Formula, Space group, System, Functional, Remark, Result, experiment
zirconium(IV) oxide (ZrO2), "Pca2_1, #29", "(100) facet, film 5.3 angstroms in thickness", GGA-PBEsol, doubtful: a label or description may not fit the structure that was computed, electron affinity 3.61 eV, ZrO2 (phase not stated): electron affinity = 2.07 eV
CuPt-type InGaP2, -, "(11-20) facet, film 4.1 angstroms in thickness", GGA-PBE, -, ionization potential 5.53 eV, -